DFT results

Task: estimate the DFT-r2SCAN result for LaScPt2Zn2 [P-3m1, #164].
Answer: reflectance (450 nm) 43 %, reflectance (550 nm) 53 %, reflectance (633 nm) 59 % and reflectance (650 nm) 59 %

Q: What does DFT-r2SCAN give for ScHfGe4 [Amm2, #38]?
A: The reflectance (450 nm) is 52 %, the reflectance (550 nm) is 55 %, the reflectance (633 nm) is 59 % and the reflectance (650 nm) is 60 %.

Q: What does DFT-r2SCAN give for Cu3Ag3Zn2 [Amm2, #38]?
A: The reflectance (450 nm) is 63 %, the reflectance (550 nm) is 83 %, the reflectance (633 nm) is 90 % and the reflectance (650 nm) is 90 %.

Q: What does r2SCAN+rVV10 give for CuSbAsTe [R-3m]?
A: The reflectance (450 nm) is 36 %, the reflectance (550 nm) is 29 %, the reflectance (633 nm) is 37 % and the reflectance (650 nm) is 37 %.

Q: What does DFT-r2SCAN give for Ti6Nb2Mo [P-3m1]?
A: The reflectance (450 nm) is 49 %, the reflectance (550 nm) is 49 %, the reflectance (633 nm) is 54 % and the reflectance (650 nm) is 55 %.

Q: What does DFT-r2SCAN give for YScPdCu [Amm2, #38]?
A: The reflectance (450 nm) is 42 %, the reflectance (550 nm) is 52 %, the reflectance (633 nm) is 59 % and the reflectance (650 nm) is 59 %.

Task: estimate the DFT-r2SCAN result for WRuZn [P4/nmm, #129].
Answer: reflectance (450 nm) 61 %, reflectance (550 nm) 56 %, reflectance (633 nm) 54 % and reflectance (650 nm) 55 %

Task: estimate the DFT-r2SCAN result for TaNb6Ir [Cmmm].
Answer: reflectance (450 nm) 58 %, reflectance (550 nm) 66 %, reflectance (633 nm) 66 % and reflectance (650 nm) 67 %